m-HfO2, Os dopant on a Hf site, spin magnetic moments of 2 and 1 μB in charge states 0 and -1, respectively
functional: r2SCAN meta-GGA
remark: the host also self-traps holes; such barriers missed their lab check, and real ones can be far lower
Marcus barrier for valence-band hole capture by the -1 charge state: 1.40 eV

CHCHCHCHCO on the (111) surface of rhodium
functional: rev-vdW-DF2
shortest C-Rh distance (adsorbate C, surface Rh): 2.03 Å
shortest O-Rh distance (adsorbate O, surface Rh): 2.11 Å
maximum C–C bond distance in the adsorbate: 1.46 Å
carbon–oxygen bond length in the adsorbate: 1.28 Å

α-cristobalite SiO2(101) surface with 4.9 single silanol groups per nm², N atom (bonded to 2 C and Ga; accepting an H bond from O; one of 2 alike) of intact adsorbed Ga(NMe2)3, surface coverage 0.61 nm⁻²
functional: r2SCAN on r2SCAN+rVV10 geometries
remark: at best metastable, as a reacted form is lower
ground-state partial charge on N from Bader analysis: -1.27 e
Bader charge on core-ionised N, counting the hole's positive charge: -1.19 e
increase in the adsorbate's Bader electron population with the core hole (an overestimate of the charge transfer): 0.13

the aqueous equilibrium [WO2(OH)2(H2O)2] + H2O2 ⇌ [WO(O2)(OH)2(H2O)2] + H2O, ligand, in any protonation state: peroxide
functional: r2SCAN-D4/SMD//B3LYP-D4 with no outer waters
remark: not checked against measurements, and ωB97M-V/SMD's mean absolute error on binding constants is 8.1 log units
log10(Keq) at T = 25 °C: 4.2

tetragonal LaRuGe3 (space group I4mm, #107), at the r2SCAN equilibrium geometry
functional: LAK + Boltzmann transport with a constant mean free path
remark: the same calculation in r2SCAN missed its lab check
low-field ordinary Hall constant at 295 K for a field applied along the a direction (positive if hole-like): -0.025 ×10⁻¹⁰ m³/C
low-field ordinary Hall coefficient RH at 295 K for B ∥ c: 1.62 ×10⁻¹⁰ m³/C
ordinary Hall coefficient R0 in the weak-field limit at 295 K, averaged over directions (negative for electron-like carriers): 0.522 ×10⁻¹⁰ m³/C

gaseous Mo(C5H4tBu)2Br2, from the crystal with space group P21212, 2 formula units per primitive cell
functional: rev-vdW-DF2
permanent electric dipole moment (μ): 7.36 D
lowest normal-mode frequency (harmonic): 37 cm-1
average Mo–Br bond length: 2.639 Å
average Mo–C bond length: 2.323 Å

beta-Si3N4, Os dopant on a Si site, total magnetic moment 1 μB for q = -1 and 0 μB for q = -2, metastable configuration at q = -1
functional: r2SCAN meta-GGA
remark: one charge is never the lowest (negative U); the spin is unsure; such energies were too low in their lab check
vertical luminescence energy for conduction-band electron capture, initial defect charge -1: 2.69 eV
vertical optical ionization energy, electron to the conduction band, initial charge state -2: 4.14 eV
vertical PL energy, valence band hole captured by the defect at q = -2: 0.85 eV
vertical excitation energy from the VBM to the defect level, initial charge state -1: 2.30 eV

diamond-cubic Ge, substitutional P impurity complexed with H at an interstitial site, experimental lattice constants, q = 0
functional: r2SCAN meta-GGA
Ge Bader charge (one atom, 0.8 Å from the defect center): 0.28 e
mean Bader charge on 3 Ge atoms at 2.6 Å from the defect centre: 0.01 e
mean Bader charge on 3 Ge atoms at 3.9 Å from the defect centre: 0.17 e
mean Bader charge on 3 Ge atoms at 4.1 Å from the defect centre: 0.04 e
Ge Bader charge (one atom, 4.6 Å from the defect center): 0.00 e
mean Bader charge on 3 Ge atoms at 4.7 Å from the defect centre: 0.01 e

ferroelectric Pca21-phase Hf0.25Zr0.75O2 with uncompensated V_O (3.12% of O sites), at zero stress, single quasirandom Zr24Hf8O62 supercell without domain walls, tensor axes: 1 long axis, 3 along P (P = 0 in fluorite)
functional: DFT-LDA
remark: not checked against measurements
piezoelectric charge constant d33: -5.2 pm/V
piezoelectric charge constant d31: -0.2 pm/V
piezoelectric charge constant d32: -2.3 pm/V
piezoelectric charge constant d15: -1.9 pm/V
piezoelectric charge constant d24: 8.5 pm/V
piezoelectric strain coefficient d33,f of a laterally clamped film, along c: -6.17 pm/V

amorphous In-Zn mixed oxide with a molar In-to-Zn ratio of 1:3, O atom (bonded to 2 In and 1 Zn; 2.63 Å from the defect) at an O vacancy (charge +2; the missing O was bonded to 2 In and 2 Zn; nearest metals In at 2.2 Å, Zn at 2.5 Å, Zn at 2.5 Å, In at 2.7 Å and In at 3.2 Å)
functional: r2SCAN meta-GGA
remark: not checked against measurements; a learned potential made the glass; without the cell's charged background, about 0.2 eV higher per unit of positive charge; with the core hole its sign may differ
initial-state O 1s core-level binding energy shift relative to the O average in the defect-free film: 0.06 eV
initial-state O 1s core-level binding energy shift relative to the same atom in the defect-free structure: 0.24 eV

gas-phase dissociation i-C3F7 → CF3CCF3 + F, parent molecule: heptafluoroisopropyl radical
functional: ωB97M-V//ωB97X-D3(BJ)
remark: not checked against measurements
D_0: 5.19 eV

the gas-phase dissociative ionization e⁻ + TiCp(OMe)2 → Ti(OMe)2⁺ + Cp + 2 e⁻
functional: ωB97M-V//ωB97X-D3(BJ)
remark: not checked against measurements
reaction threshold energy from thermochemistry at 0 K: 10.37 eV